Computed values

Task: estimate the r²SCAN+U+rVV10 shifted to the HSE06 gap result for FeH2C8O8F12 [P-1].
Answer: refractive index at 589 nm (at 12° from b) 1.47, refractive index at 589 nm (at 37° from a) 1.52 and refractive index at 589 nm (at 37° from c) 1.56

Task: estimate the r²SCAN shifted to the HSE06 gap result for tetragonal Cu$_2$SrBaS$_2$F$_2$ [P4mm, tetragonal].
Answer: refractive index at 589 nm (across c) 2.38 and refractive index at 589 nm (along c) 2.21